Calculated properties

At the r2SCAN level, YB4 (space group P4/mbm) (at 300 K) shows a 100 × F_cubic/F_harmonic at classical thermal displacements of 13, a four-phonon scattering as a percentage of all scattering of heat-carrying phonons of 3 and a wave-like tunneling share of κL in percent of 1.